Calculated properties

We ran r2SCAN molecular dynamics on a recoil event initiated on the silicon sublattice of SiC (carborundum) [P63mc, hexagonal] (single 67.5 eV recoil event, 4H structure, one of the nonequivalent lattice sites, 4-fold coordinated by C, 192-atom simulation cell, T = 0 K, initial velocity along [-0.2 -0.8 1 0.35] at 54° to a nearest-neighbor direction, aimed 0.7 Å wide of the Si atom 4.3 Å ahead) and found that its potential energy over the perfect crystal's (at 3.67 fs) is 6.10 eV, its potential energy over the perfect crystal's (at 5.28 fs) is 9.14 eV, its potential energy over the perfect crystal's (at 7.5 fs) is 11.35 eV, its potential energy over the perfect crystal's (at 10.97 fs) is 16.15 eV, its potential energy over the perfect crystal's (at 16.72 fs) is 32.18 eV and its potential energy over the perfect crystal's (at 24.44 fs) is 27.11 eV.

When a recoil event initiated on the nitrogen sublattice of Si3N4 (trisilicon tetranitride) (β-Si3N4, site on a C3 axis, CN = 3 (Si), 182-atom cell, T = 0 K, E_PKA = 17.2 eV, initial velocity ≈3° from antiparallel to one PKA→neighbor bond, 58° from parallel to a PKA→neighbor bond, 92° from c, impact parameter b = 1.2 Å to N at 2.5 Å along the path, one MD run) is calculated with r2SCAN molecular dynamics, the potential energy over the perfect crystal's (at 2.98 fs) is 2.62 eV, the potential energy over the perfect crystal's (at 3.78 fs) is 3.67 eV, the potential energy over the perfect crystal's (at 5.46 fs) is 5.66 eV, the potential energy over the perfect crystal's (at 8.29 fs) is 7.74 eV, the potential energy over the perfect crystal's (at 11.5 fs) is 9.06 eV and the potential energy over the perfect crystal's (at 17.7 fs) is 10.66 eV.

We ran r2SCAN molecular dynamics on a recoil event initiated on the silicon sublattice of Si (elemental silicon) [Fd-3m, cubic] (struck atom bonded to 4 Si, 22.6 eV transferred, single event, 144 atoms per cell, 0 K, initial momentum along [-1 0.19 0], 47° off the direction to a bonded atom, Si lying 4.3 Å downrange at a lateral offset of 1.5 Å) and found that its potential energy over the perfect crystal's (at 36.92 fs) is 12.35 eV, its potential energy over the perfect crystal's (at 56.41 fs) is 13.76 eV and its potential energy over the perfect crystal's (at 82.99 fs) is 17.77 eV.

We ran r2SCAN on a recoiling O atom in Al2O3 (corundum structure, bonded to 4 Al, 190-atom cell at 0 K, kicked about 3° off [-1010], 48° from pointing at a bonded neighbour, on a line that passes 0.1 Å from the O atom 2.5 Å ahead, one trajectory after a recoil of 22.6 eV) (remark: not checked against measurements) and found that its potential energy over the perfect crystal's (at the trajectory's highest frame) is 17.62 eV.